First-principles data

[DFT-PBEsol] intermetallic FeCoPt5 (R3m, No. 160): net spin moment = 0.9 μB/atom
[DFT-r2SCAN] strontium tin phosphide (Sr2SnP2) (Immm, No. 71): density of states within about 0.2 eV of the Fermi energy = 0.279 states/eV per atom
[DFT-r2SCAN] intermetallic Zr5MoCu2 (I4/mmm, No. 139): ΔHf = 0.0 eV per atom
[PET-OMat-S (machine-learned potential)] intermetallic Hf3Rh (Cmcm, No. 63): atomic volume = 20 A^3/atom
[DFT-r2SCAN] MgRuCuZn (Pmmm), +1.2% biaxial strain in the (001) plane: atomic volume = 14 A^3/atom
[DFT-r2SCAN] aluminum scandium nitride (AlSc4N5) (I4/m, No. 87): atomic volume = 11 A^3/atom
[vdW-DF-cx] CSe2 (carbon diselenide) (P42/mnm, No. 136): B0 = 4 GPa
[r2SCAN+D3(BJ)] LaFCl2 (R3m), at 8 GPa: atomic volume = 20 A^3/atom